DFT results

We ran r2SCAN on the (10-14) lithium nitrate surface [R-3c] (O-terminated, with LiNO beneath) and found that its E_surf is 0.21 J m⁻².
When the (010) surface of AlCl3 [C2/m] (ending in half a plane of Cl over Al) is calculated with r2SCAN+rVV10, the E_surf is 0.32 J m⁻².
We ran r2SCAN on the (001) surface of SrN2 [I4/mmm] (ending in N over Sr) and found that its E_surf is 0.62 J m⁻².
We ran r2SCAN on the (1 0 1) TmSeO3Cl surface [Pnma] (terminated by O (out of SeO), with Se (out of SeO) and Cl beneath) and found that its E_surf is 0.55 J m⁻².
When the (1 0 1) Ti5MgO10 surface [P21/m] (terminated by 4 O, with MgTiO2 beneath) is calculated with r2SCAN, the E_surf is 0.89 J m⁻².
We ran r2SCAN on the (1 1 0) L12 Rh3Zr surface (terminated by a half layer of Rh, with ZrRh beneath) and found that its E_surf is 2.45 J m⁻².
When the (1 1 -1) VBiPbO5 surface [C2/m] (Pb-terminated, with O beneath) is calculated with r2SCAN, the E_surf is 0.36 J m⁻².
We ran r2SCAN on the (11-20) 15R-silicon carbide surface (SiC-terminated, with SiC beneath) and found that its E_surf is 3.07 J m⁻². When SiC (hexagonal, P63mc) is measured, the mean surface energy is 3 J/m².
When the (1 0 0) AlSc2Si2 surface [P4/mbm] (terminated by a half layer of Al, with Si beneath) is calculated with r2SCAN, the E_surf is 1.40 J m⁻².
When the (1 -1 1) MoNdBa2O6 surface [P-1] (O-terminated, with O and O beneath) is calculated with r2SCAN+U, the E_surf is 0.88 J m⁻².
We ran r2SCAN on the (1 0 0) MnRb3H5 surface [I4/mcm] (Rb-terminated, with 2 H beneath) and found that its E_surf is 0.22 J m⁻².
When the (10-10) surface of K2Hg7 [P-3m1] (ending in Hg over K) is calculated with r2SCAN, the E_surf is 0.26 J m⁻².
When the (1 1 0) Ti2B3 surface [Cmcm] (Ti-terminated, with Ti and B beneath) is calculated with r2SCAN, the E_surf is 3.80 J m⁻².
We ran r2SCAN on the (100) surface of Li3Ba2TaN4 [C2/c] (ending in Li over Ba) and found that its E_surf is 0.87 J m⁻².
When the (0 0 1) BiAgSrSe3 surface [P21/m] (Se-terminated, with BiSe beneath) is calculated with r2SCAN+rVV10, the E_surf is 0.48 J m⁻².
We ran r2SCAN on the (1 1 2) SnVRh2 surface [I4/mmm] (SnVRh2-terminated, with SnVRh2 beneath) and found that its E_surf is 1.53 J m⁻².
We ran r2SCAN+rVV10 on the (101) surface of La2SbN [P4/nmm] (ending in Sb over La) and found that its E_surf is 1.12 J m⁻².
We ran r2SCAN on the (0001) surface of NiGe [P63/mmc] (ending in half a plane of Ni over Ge) and found that its E_surf is 2.04 J m⁻².
When the (110) surface of BaMoO4 [I41/amd] (ending in 2 O over BaMo) is calculated with r2SCAN, the E_surf is 0.43 J m⁻².
When the (0 1 0) iron orthoniobate surface [C2/m] (terminated by a half layer of FeNbO4, with FeNbO4 beneath) is calculated with r2SCAN+U, the E_surf is 0.93 J m⁻².
We ran r2SCAN on the (10-10) Cu2Pd3Ba surface [P6/mmm] (terminated by a half layer of BaPd, with Cu beneath) and found that its E_surf is 1.21 J m⁻².
When the (1 0 0) Ga2Sr2S5 surface [Pbca] (terminated by a half layer of Sr2S2, with S beneath) is calculated with r2SCAN, the E_surf is 0.48 J m⁻².
When the (1 0 0) yttrium oxyhydroxide surface [P21/m] (H-terminated, with 2 O beneath) is calculated with r2SCAN, the E_surf is 0.71 J m⁻².
When the (0 0 1) chromium(II) orthosilicate surface [Fddd] (terminated by 2 O, with Cr2Si beneath) is calculated with r2SCAN+U, the E_surf is 1.06 J m⁻².
When the (0 0 1) Nb2Sn2O7 surface [C2/m] (terminated by a half layer of Sn, with O beneath) is calculated with r2SCAN, the E_surf is 0.22 J m⁻².
We ran r2SCAN on the (1 0 1) BiOSe surface [I4/mmm] (Bi-terminated, with O beneath) and found that its E_surf is 0.39 J m⁻².
When the (0001) surface of RbYO2 [R-3m] (ending in half a plane of Rb over O) is calculated with r2SCAN (remark: The ionisation energy lies outside the usual range, so it may be wrong), the E_surf is 0.63 J m⁻².
We ran r2SCAN on the (1 0 0) InSc6S3 surface [P21/m] (In-terminated, with Sc beneath) and found that its E_surf is 1.08 J m⁻².
When the (2 0 -1) InTeI surface [P21/c] (I-terminated, with Te and In beneath) is calculated with r2SCAN+rVV10, the E_surf is 0.18 J m⁻².
When the (1 0 -1) Pr4Na2O2Cl9 surface [P21/m] (terminated by 2 Cl, with Cl beneath) is calculated with r2SCAN, the E_surf is 0.36 J m⁻².
We ran r2SCAN on the (1 1 0) gamma′-trinickel aluminide surface (terminated by a half layer of Ni, with NiAl beneath) and found that its E_surf is 2.46 J m⁻².
We ran r2SCAN+U on the (1 0 0) Mn5O8 surface [C2/m] (Mn-terminated, with 4 O beneath) and found that its E_surf is 0.87 J m⁻².